Crystal	Space group	System	Theory	Remark	Isotropic ⁵¹V hyperfine coupling constant [MHz]	Dipolar ⁵¹V hyperfine coupling T (A∥ = a_iso + 2T) [MHz]
4H-SiC	P63mc	As on Si's site next to vanadium (V, which isn't a vacancy) on Si's site, 4H polytype, charge +1, spin 1/2, on the hexagonal site of Si and the quasi-cubic site of Si, about Cs symmetry, nucleus: V with 4 C at 1.94 to 2.02 Å, part of the defect and with the most spin	r2SCAN on HSE06 geometries	transition-metal guests' couplings missed their lab check; the orbital term is left out, and may be large	-14.7	74.2